Simulation summary

## zincblende boron nitride, Mn-for-B substitution, charge 0, spin 2, about D2d symmetry, nucleus: Mn with 4 N at 1.81 to 1.82 Å, part of the defect and with the most spin
DD-PBE0 on HSE06 geometries results
remark: not checked against measurements; the ground state is unsure
nuclear quadrupole coupling constant of ⁵⁵Mn: 13.2 MHz

## elemental silicon-I, Au on a lattice site paired with Mn in an interstitial position, charge 0, spin 2, about Cs symmetry, nucleus: Mn with 9 Si at 2.50 to 2.77 Å and 1 Au at 2.54 Å, part of the defect and with the most spin
DD-PBE0 on HSE06 geometries results
remark: not checked against measurements; sensitive to the k-mesh
nuclear quadrupole coupling constant of ⁵⁵Mn: -34.8 MHz

## ordered Hf0.5Zr0.5O2 in Pc, monoclinic, Mn-for-Hf substitution, polar orthorhombic phase, Hf and Zr in alternate (001) planes, charge 0, spin 3/2, about C1 symmetry, nucleus: Mn with 6 O at 1.85 to 2.06 Å, part of the defect and with the most spin
DD-PBE0 on HSE06 geometries results
remark: not checked against measurements
nuclear quadrupole coupling constant of ⁵⁵Mn: 9.70 MHz

## alpha-gallium mononitride, Mn-for-Ga substitution paired with a N monovacancy, charge +2, spin 3/2, about Cs symmetry, nucleus: Mn with 3 N at 1.90 to 1.91 Å, part of the defect and with the most spin
r2SCAN on HSE06 geometries results
remark: not checked against measurements; may be spin-contaminated
nuclear quadrupole coupling constant of ⁵⁵Mn: -84.2 MHz

## zinc-blende SiGe in F-43m, Mn on Si's site, an ordered alloy, charge 0, spin 3/2, about C3v symmetry, nucleus: Mn with 4 Ge at 2.45 to 2.51 Å, part of the defect and with the most spin
HSE06 results
remark: not checked against measurements; may be spin-contaminated; sensitive to the k-mesh; rough, as it's sensitive to the k-mesh
nuclear quadrupole coupling constant of ⁵⁵Mn: -59.8 MHz
asymmetry parameter of the electric-field-gradient (EFG) tensor: 0.00

## w-aluminium nitride, Mn-for-Al substitution, charge +1, spin 3/2, about Cs symmetry, nucleus: Mn with 4 N at 1.87 to 1.90 Å, part of the defect and with the most spin
PBEsol on HSE06 geometries results
remark: not checked against measurements
nuclear quadrupole coupling constant of ⁵⁵Mn: 69.5 MHz